Q: What does ωB97X-D3(BJ) give for the saddle point for the gas-phase BBr3 + H2O2 → BBr2OOH + HBr protonolysis reaction (singlet pathway)?
A: The imaginary frequency ν‡ (absolute value) is 1196 1/cm and the q_Hirshfeld (first reactant fragment) is -0.08 e.

Q: What does ωB97X-D3(BJ) give for the transition state of the gas-phase protolysis SiH(N(CH3)2)(OCH3)2 + CH3OH → Si(N(CH3)2)(OCH3)3 + H2 (singlet pathway)?
A: The imaginary frequency ν‡ (absolute value) is 1102 1/cm, the r(Si–H) for the extra bond linking the two reactants is 1.90 Å, the Si-H MBO (additional reactant–reactant bond) is 0.15 and the q_Hirshfeld (first reactant fragment) is -0.11 e.

Q: What does ωB97X-D3(BJ) give for the saddle point for the gas-phase IrF6 + CH3CH2OH → Ir(CH3CH2O)F5 + HF protonolysis reaction (quartet PES)?
A: The imaginary frequency ν‡ (absolute value) is 148 1/cm, the q_Hirshfeld (first reactant fragment) is -0.38 e and the net spin population on the first reactant fragment is 1.98.

Task: estimate the ωB97X-D3(BJ) result for the transition state of the gas-phase ligand exchange Ir(CH2CHCHCH2)Cp + Al(CH3)3 → Ir(CH2CHCHCH2)(CH3) + Al(CH3)2Cp (singlet channel, step 1 out of 2).
Answer: imaginary frequency ν‡ (absolute value) 138 1/cm, r(Ir–Al) for the extra bond linking the two reactants 2.89 Å, Ir-Al MBO (additional reactant–reactant bond) 0.17 and q_Hirshfeld (first reactant fragment) 0.23 e

Task: estimate the ωB97X-D3(BJ) result for the saddle point for the gas-phase GaF3 + PH3 → Ga(PH2)F2 + HF protonolysis reaction (singlet pathway).
Answer: imaginary frequency ν‡ (absolute value) 1088 1/cm and q_Hirshfeld (first reactant fragment) -0.25 e

Task: estimate the ωB97X-D3(BJ) result for the transition state of the gas-phase protolysis IrClF5 + HCl → IrCl2F4 + HF (quartet path, step 2 of 2).
Answer: imaginary frequency ν‡ (absolute value) 109 1/cm, q_Hirshfeld (first reactant fragment) -0.23 e and net spin population on the first reactant fragment 2.07

Task: estimate the ωB97X-D3(BJ) result for the saddle point for the gas-phase SiH2I2 + CH3SH → SiHI2SCH3 + H2 protonolysis reaction (singlet pathway).
Answer: imaginary frequency ν‡ (absolute value) 1390 1/cm, r(Si–H) for the extra bond linking the two reactants 1.98 Å, Si-H MBO (additional reactant–reactant bond) 0.13 and q_Hirshfeld (first reactant fragment) -0.23 e

Q: What does ωB97X-D3(BJ) give for the transition state of the gas-phase protolysis Ru(MeCp)2 + CH3OH → Ru(CH3O)(MeCp) + MeCpH (singlet path; MeCpH: 1-methylcyclopentadiene)?
A: The imaginary frequency ν‡ (absolute value) is 1106 1/cm and the q_Hirshfeld (first reactant fragment) is 0.16 e.